First-principles data

[r2SCAN] Zr3As2 in Pnma: cell volume per atom = 20 Å³/atom
[r2SCAN+rVV10] AlInLa2O6 in No. 36: cell volume per atom = 14 Å³/atom
[r2SCAN+rVV10] beryllium carbonate in No. 142: cell volume per atom = 10 Å³/atom
[r2SCAN+D4] Rh2TiTe6 in P-31m: cell volume per atom = 26 Å³/atom